First-principles data

amorphous Si3N4 with 4.3 NH2 and 4.3 NH per nm², reaction HfI4 → HfI3* + I*, 1.16 nm² cell, gas at 10 Pa
functional: transition-state theory on rev-vdW-DF2//r2SCAN+rVV10
remark: this method missed its lab check on sticking probabilities; includes a surface proton's move; its edge-sharing tetrahedra may be unusually reactive; one patch of a glass that a learned potential made; the saddle may be that of another motion; the slab has a lower form; with estimated vibrations
log10 of the forward rate constant from the adsorbed state (s⁻¹) at 250 °C: -4.0

O_i defect in amorphous In-Zn oxide, cation ratio In:Zn = 5:1, peroxide site, bond lengths at q = 0: O(1)–Zn 1.95 Å, O(1)–In 2.36 Å, O(2)–Zn 2.12 Å, O(2)–In 2.15 Å
functional: HSE06
remark: a learned potential made the glass; not checked against measurements, and a related check on crystals missed; one site in one model
(0/2−) thermodynamic transition level above the valence band edge: 1.61 eV

a-InGaZnO4 obtained at a quenching rate of 3 K ps⁻¹, O atom (bonded to 1 In and 2 Ga; 3.72 Å from the defect) at interstitial H (charge -1; as a hydroxyl; nearest metals In at 2.5 Å, Zn at 2.6 Å, In at 2.6 Å, Ga at 2.8 Å and Zn at 2.8 Å)
functional: LAK on r2SCAN geometries
remark: such values missed their lab check; a learned potential made the glass; it may ionize in a larger cell; metals trap two of the electrons, and in HSE06 such forms are almost never as stable as charge +1
C_Q (e²qQ/h) of ¹⁷O: 3.89 MHz

Al3Nb (space group I4/mmm), Al on Nb's site, D022 structure
functional: r2SCAN + dilute-defect thermodynamics
remark: not checked against measurements
E_f^eff (300 °C, stoichiometric): 2.89 eV
apparent activation energy of defect formation at 300 °C for a 0.2 at.% Al excess: 0.41 eV
apparent activation energy of defect formation at 300 °C for a 0.2 at.% Nb excess: 4.76 eV

low quartz (silicon(IV) oxide), point defect Pt_Si, charge 0, spin 1, about C2 symmetry, nucleus: O with 2 Si at 1.61 to 1.62 Å, 4.22 Å from the atom with the most spin, mean of 2 alike
functional: r2SCAN on HSE06 geometries
C_Q(¹⁷O): -4.58 MHz
net unpaired spin inside the atomic Voronoi polyhedron: 0.019 electrons

fluorinated α-Al2O3 (0001) surface with an F coverage of 15.3 nm⁻², reaction Al* + 3 F* + 3 C2H6(g) → Al vacancy + Al(C2H5)3(g) + 3 HF(g) at a top Al atom (originally bonded to 3 O and 3 F), surface unit cell of 1.37 nm²
functional: rev-vdW-DF2//r2SCAN+rVV10
remark: r2SCAN+rVV10 missed its lab check on which materials etch
ΔE_overall per atom removed: 10.00 eV

chlorine-passivated Si(100)-2×1 surface with a single Cl on every dimer atom, C atom (in C4H10AlO; bonded to 3 H and Al) of reacted AlMe2(OiPr) (split into C4H10AlClO (with Cl from the slab, with no bond to the surface) and CH3 (on Si)), adsorption density 0.85 nm⁻²
functional: PBEsol ΔSCF on r2SCAN+rVV10 geometries
remark: its lab check passed, but had no case like this; other products may be lower
C 1s core ionization energy (relative to the vacuum level of the surface with no adsorbate, calibrated using one experimental peak): 289.06 eV

Ta,N-codoped polar orthorhombic HfO2 (Pca2₁) with Ta on 6.25% of cation sites and N on 3.12% of anion sites, stress-free, single Hf30Ta2O62N2 special quasirandom structure, lowest-barrier path found without constraints for polarization reversal in 32 formula units
functional: LDA
remark: not checked against measurements
polarization switching barrier: 59.7 meV per formula unit

pristine (100) surface of TiN, reaction MoCl5 → MoCl4* + Cl* at a full inhibitor layer of aniline (bound by aniline → C6H6N* + ½ H2; 4.5 per nm²), less one molecule per cell,, 1.78 nm² periodic slab, gas held at 10 Pa
functional: transition-state theory on rev-vdW-DF2//r2SCAN+rVV10
remark: not checked against measurements; from a constrained structure, not a true saddle; the adsorbed precursor is ionized, so this holds only at about one per cell; the top may be a constrained point on the way into the layer; with estimated vibrations
Arrhenius E_a of the reaction from the adsorbed state at 400 °C: 0.35 eV
log10 of the forward rate constant from the adsorbed state (s⁻¹) at 400 °C: 9.5

gas-phase reaction Ni(Me-amd)2 → Ni(Me-amd) + Me-amd, Me-amd: N,N'-dimethylacetamidinato
functional: a collision-limit estimate on ωB97M-V//PBE0-D3(BJ)
remark: not checked against measurements; unsure, as CCSD(T) disagrees
log10 of the upper limit to the high-pressure-limit rate constant (s⁻¹) at 200 °C: -17.3
log10 of the upper limit to the high-pressure-limit rate constant (s⁻¹) at 300 °C: -10.5
log10 of the upper limit to the high-pressure-limit rate constant (s⁻¹) at 400 °C: -5.8

amorphous 1:3:6 indium-gallium-zinc oxide, H atom (neighbours Zn at 1.65 Å (which has 3 O), In at 1.92 Å (5 O); nearest O at 2.50 and 2.55 Å) at an O vacancy holding one H (charge -1; as H on metal; the missing O was bonded to 1 In, 2 Ga and 1 Zn; nearest metals Ga at 1.7 Å, Ga at 1.7 Å, Zn at 1.9 Å, In at 2.6 Å and Ga at 3.2 Å)
functional: r2SCAN
remark: such values missed their lab check, which had only other elements; a learned potential made the glass; metals trap two of the electrons, and in HSE06 such forms are almost never as stable as charge +1
²H quadrupolar coupling constant (C_Q): 0.078 MHz
EFG asymmetry parameter η: 0.09

tetragonal barium titanium oxide (space group P4mm), point defect Ni_Ba, chemical potentials referenced to the elemental phases
functional: r2SCAN with HSE06 band edges
remark: the perfect host is probably unstable at 0 K; not checked against measurements
midgap formation energy: 6.09 eV
equilibrium charge state for a mid-gap Fermi level: 0.00 e

hafnon (hafnium(IV) silicate), point defect N_O, charge +3, spin 1, about C1 symmetry, nucleus: O with 1 Si at 1.63 Å and 2 Hf at 2.10 to 2.34 Å, 2.69 Å from the atom with the most spin
functional: HSE06
remark: this charge is never the stable one; a lower, rearranged state exists
smallest-magnitude principal value of the ¹⁷O hyperfine tensor: -2.31 MHz
oxygen-17 hyperfine interaction tensor eigenvalue with the middle absolute value: -2.39 MHz
principal component of A(¹⁷O) with the largest absolute value: -9.42 MHz
core-polarization contribution to the ¹⁷O isotropic hyperfine coupling constant: 1.62 MHz

amorphous In-Ga mixed oxide with a molar In-to-Ga ratio of 3:1, O atom (neighbours Ga at 1.90 Å (which has 4 O), In at 2.11 Å (5 O), In at 2.25 Å (6 O), In at 2.33 Å (6 O)), quenched structure 3, no defects, broadening of 1 eV, energy axis shifted so the ZnO peak matches experiment
functional: r2SCAN with a full core hole
remark: such values missed their lab check; a learned potential made the glass
onset energy of the oxygen K-edge NEXAFS spectrum at the 0.25 Mb level: 532.46 eV
spectral centroid E_c of the oxygen K-edge absorption in the range 528 to 548 eV: 538.10 eV
photon energy of the 1st of 2 absorption maxima at the oxygen K edge: 534.9 eV
O K-edge XAS peak position (peak 2 of 2): 537.5 eV

MoF5 + Al(CH3)2Cl → MoClF4 + Al(CH3)2F (gas-phase ligand exchange)
functional: r2SCAN-D4//ωB97X-D3(BJ)
remark: not checked against measurements
298 K reaction enthalpy: -25.7 kJ mol⁻¹

gaseous AlH2(OtBu)
functional: PBE0-D3(BJ)
interatomic distance between the central aluminum atom and the hydrogen atom of the ligand: 1.576 angstrom
interatomic distance between the central aluminum atom and the oxygen atom of the ligand: 1.685 angstrom
IAO net atomic charge on the central aluminum atom: 0.95 e
QTAIM atomic charge q(Al) at the central atom: 2.31 e

atomic H adsorbed on W(110), with half a layer of O in threefold hollows (2×1), coverage 0.88 per nm²
functional: r2SCAN+rVV10
length of the shortest adsorbate-to-surface H-W bond: 1.86 angstrom

Al_Hf + V_O complex at the (100)-plane 180° domain wall in Pca2₁ orthorhombic HfO2, with the tetragonal pattern reversed and the polar layers in register, charge +1, defect at (0, 0, 0) and (0.25, -0.25, 0.25) of the non-polar parent's cell, 3-fold O site, one defect per 51 Å² of wall
functional: LDA on r2SCAN+rVV10 geometries
remark: not checked against measurements; the defect changes its form as the wall passes; a layer can be half reversed, so the wall's places are only nominal; the wall slides freely from some places; the wall is held partway through a step, so it depends on the defects' spacing; uncorrected for its images' field, which can attract the wall
defect–domain-wall binding energy (positive = attractive): 0.954 eV

thermal ALD of Al3Sc on Al/Sc-terminated Al3Sc(111) from ScCp3, then Al(CH3)2Cl, then H2, doses: 10 Pa for 2 s then 100 Pa for 10 s then 100 Pa for 10 s, with 5 s purges
functional: a mean-field microkinetic model on r2SCAN+rVV10//rev-vdW-DF2 (worse than guessing on published processes)
remark: this model missed its lab check; the precursor already loosens a ligand as it lands; the model has no sink for the precursor's carbon, so any that stays limits growth; saturation is unsure, as dense layers rebuild the surface; no growth of Al3Sc, with solid C favoured; that may be false, as this functional puts deposition too far uphill; not yet steady
net Al gain per ALD cycle at a substrate temperature of 200 °C: 0.097 atoms/nm²
net Sc gain per ALD cycle at a substrate temperature of 200 °C: 0.00 atoms/nm²

amorphous Ga2O3, Ga atom (neighbours O at 1.88, 1.91, 1.97 and 1.98 Å; H at 1.61 Å; nearest metal Ga at 2.83 Å; 1.61 Å from the defect) at an O vacancy holding one H (charge 0; as H on metal; the missing O was bonded to 3 Ga; nearest metals Ga at 1.7 Å, Ga at 1.8 Å, Ga at 2.1 Å, Ga at 3.4 Å and Ga at 3.4 Å)
functional: r2SCAN
remark: not checked against measurements; a learned potential made the glass; this method's Ga and In couplings were 30 to 70% too small in two measured radicals; the isotropic part lacks core polarization; this form is never the stable one in HSE06
⁶⁹Ga isotropic hyperfine coupling constant: 498 MHz
smallest-magnitude principal value of the ⁶⁹Ga hyperfine tensor: 477 MHz
⁶⁹Ga hyperfine principal value (intermediate in magnitude): 479 MHz
largest-magnitude ⁶⁹Ga A-tensor principal component: 539 MHz

rock-salt indium(II) telluride
functional: r2SCAN + Boltzmann transport with electron-phonon scattering
remark: this method missed its lab check; without dispersion, so weakly bound layers or chains may lie too far apart; the phonons aren't converged
intrinsic (phonon-limited) resistivity ρ at 295 K: 24.6 μΩ cm
phonon-limited electron mean free path at 295 K, calculated as ρλ divided by the phonon-limited resistivity: 4.94 nm

Y_Hf + V_O complex at the (010)-plane 180° domain wall in Pca2₁ orthorhombic Hf0.5Zr0.5O2, tetragonal displacement pattern kept, polar layers unshifted, cations ordered on alternate (001) planes, +1 charge state, defect at (x, y, z) = (0, 0, 0) and (-0.25, -0.25, 0.25) of the nonpolar parent cell, 3-fold O site, areal defect density 1/(53 Å²) on the wall
functional: HSE06 on r2SCAN+rVV10 geometries
remark: not checked against measurements; uncorrected for its images' field, which can attract the wall
absolute difference in defect energy between the two domains: 0.046 eV

wurtzite aluminium nitride, nearest-neighbor V_Al–S_N pair, net charge -2 e
functional: r2SCAN
remark: such values missed their lab check
N 1s binding-energy shift from the defect-free crystal in the initial-state approximation (average of 2 atoms 2.5 Å from the defect center): -2.55 eV
N 1s E_B(defective) − E_B(pristine) in the initial-state picture for an atom 2.7 Å from the defect centre: -2.13 eV
N 1s E_B(defective) − E_B(pristine) in the initial-state picture for an atom 3.0 Å from the defect centre: -0.99 eV

the reaction CH3CH* → CH3C* + H* on Si-terminated C54-TiSi2(111)
functional: harmonic transition-state theory on RPBE//rev-vdW-DF2
log10(k_f/s⁻¹) at 200 °C: 7.7
log10(k_f/s⁻¹) at 300 °C: 8.7
log10(k_f/s⁻¹) at 400 °C: 9.4
log10 k_b (s⁻¹ per site, unit coverages) at 300 °C: 9.7